Simulation summary

crystal & symmetry & system & theory & remark & result \\
\hline
ordered MgS0.5Te0.5 & Cm & - & r²SCAN & - & calculated band gap 2.5 eV \\
Co2Sb & P4/nmm & (100) surface, 9.3 Å film & PBEsol & - & work function 4.6 eV \\
MoSeS & P-3m1 & neutral S interstitial, under +3.6% of biaxial strain in the (0001) plane (on the ordered crystal's own axes), 24-atom cell & rev-vdW-DF2 & doubtful: the cells may differ in a second way, such as a distortion that only some of them made, so their differences needn't come from the stated change & largest shift of a host atom 1.012 Å \\
N3TiZr2 & P-3m1 & (10-10) surface plane, d_slab = 8.2 Å & PBE & - & work function 3.7 eV \\
Mo2Se3Te & P3m1 & neutral Mo vacancy (next to 3 Se and 3 Te), 24-atom cell & PBE+D3(BJ) & doubtful: the moment doesn't fit the electron count, so bands are partly filled on this k-mesh & calculated gap between filled and empty levels 0.000 eV \\
ordered Al0.5In1.5O3 & R3 & - & PBE & - & volume 12 Å³/atom \\
Se5Sn3Te & - & 2D sheet & revPBE & doubtful: it includes the strain energy of another functional's geometry & energy of mixing from SnTe2 and SnSe2 as such sheets 6.505 meV/atom \\
CGe3Sn4 & P-43m & - & PBEsol & - & density 5.878 g/cm³; mean distance to the nearest neighbour 2.410 Å; lattice constant a 5.839 Å; mean distance from C to its 4 nearest neighbours 2.285 Å; mean distance from Ge to its 4 nearest neighbours 2.620 Å \\